DFT results

Compound & Functional & Hirshfeld charge q(Mo) in the first product [e] & Newly formed O–H bond distance in product 2 [Å] & MBO(O–H) for the new bond in the second product & q$_{Hirshfeld}$(O) in product 2 [e] \\
\hline
the gas-phase abstraction MoH2(EtCp)2 + OH → MoH2(cyclo[C(CHCH3)CHCHCHCH])(EtCp) + H2O & ωB97X-D3(BJ) & 0.36 & 0.96 & 1.00 & -0.33 \\